DFT results

| compound | symmetry | case | theory | remark | result |
|---|---|---|---|---|---|
| Mo1 O6 Te1 Zn1 | #18 | Fe_Zn defect | r2SCAN+rVV10 with HSE06 band edges | - | zero phonon line (hole capture at charge 0) 2.61 eV; relaxation energy (hole capture at charge 0) 0.68 eV; mean phonon energy (hole capture at charge 0) 69 meV; lower bound on the Huang Rhys factor (hole capture at charge 0) 9.8; classical barrier to nonradiative capture (hole capture at charge 0) 1.39 eV; emission peak if radiative (hole capture at charge 0) 1.93 eV |
| Al2 O9 Se3(10-11) surface | #176 | outermost layer half a plane of O, subsurface Se, from the bulk band edges | DFT-HSE06 | - | ionization potential 8.12 eV |
| Y-Ni-In compound Y11Ni4In9 | #65 | (010)-oriented surface, outermost layer 2 In, subsurface 2 In and, on the other side, outermost layer 2 Y, subsurface Y | DFT-r2SCAN | - | mean surface energy 1.25 J/m²; mean tensile surface stress averaged over directions 0.7 N/m |
| 4H-SiC | - | nearest-neighbor Al_Si–V_Si pair | DFT-HSE06 | Al_Si–v_Si(-1) can rearrange into a lower defect; Al_Si–v_Si can rearrange into a lower defect | transition level above valence band (-1/-2) 1.70 eV; transition level below conduction band (-1/-2) 1.44 eV |
| MgSeO3 | Pnma | Eu on Mg's site, in the growth that favours it most | r2SCAN with HSE06 band edges | further charges may be stable | formation energy with Fermi level in mid gap 1.50 eV |
| TlAlGeS3 | P21/m | F on S's site, site 2e at 0.59 0.25 0.91 | r2SCAN with HSE06 band edges | - | unpaired electrons (charge +1) 0.00; unpaired electrons (charge 0) 1 |
| gadolinium indium oxide (GdInO3) | #185 | (11-20)-oriented surface, outermost layer O, subsurface 2 O, 3 In, 2 O, O and Gd6O6, from the bulk band edges | DFT-r2SCAN | - | electron affinity 3.48 eV |
| monoclinic ZrO2 | #14 | nearest-neighbor Sr_Zr–Ti_Zr pair | PBE0 | the host may rearrange around Sr_Zr–Ti_Zr(0) | transition level above valence band (0/-2) 1.83 eV |
| O8 Pb1 Se2 Tl2(0001) surface | #166 | outermost layer Tl, subsurface 3 O, from the bulk band edges | DFT-HSE06 | - | ionization potential 6.53 eV |
| calcium tantalum oxide (Ca4Ta2O9) | #14 | V_O defect, lattice site 4e (0.2, 0.7, 0.63), growth environment where the defect forms most readily | r2SCAN with HSE06 band edges | - | formation energy with Fermi level in mid gap -0.69 eV |
| UPdSb | P63/mmc | (10-10) surface, ending in PdSb over 2 U | DFT-r2SCAN | - | outer atoms move out from slab middle (Pd) -0.17 Å; outer atoms move out from slab middle (Sb) 0.07 Å |
| SrIn2S4 | Fddd | N on S's site, site 32h at 0.01 0.0 0.16 | DFT-HSE06 | - | transition level above valence band (+2/0) 0.55 eV; transition level below conduction band (+2/0) 2.67 eV; transition level above valence band (0/-1) 1.22 eV; transition level below conduction band (0/-1) 2.00 eV |
| As2 K3 S8 Sm1(11-1) surface | #15 | outermost layer K, subsurface half a plane of K and 3 S | r2SCAN+rVV10 | - | surface energy 0.29 J/m² |
| tantalum niobium carbide (Ta5NbC6) | #12 | (001)-oriented surface, outermost layer half a plane of Ta2Nb, subsurface 3 C | DFT-r2SCAN | - | tensile surface stress averaged over directions 0.3 N/m |
| Gd-Ag-In compound GdAg2In | #225 | (100)-oriented surface, outermost layer half a plane of Ag, subsurface GdIn | DFT-r2SCAN | - | moment within spheres of topmost atoms (Gd) 7.14 μB |
| ordered Mg0.5Hg0.5O | #166 | Li_Mg defect | r2SCAN with HSE06 band edges | further charges may be stable | zero phonon line (electron capture at charge 0) 2.45 eV; relaxation energy (electron capture at charge 0) 0.46 eV; mean phonon energy (electron capture at charge 0) 53 meV; lower bound on the Huang Rhys factor (electron capture at charge 0) 8.6; classical barrier to nonradiative capture (electron capture at charge 0) 2.17 eV; emission peak if radiative (electron capture at charge 0) 2.00 eV |